Calculated properties

Ra2CoPdO4 (radium cobalt palladium oxide) [I4/mmm, #139] / r2SCAN+U / net spin moment 0.00 μB/atom
RbPbF3 (rubidium lead fluoride) [R3c, #161] / HSE06 / calculated minimum direct energy gap 5.69 eV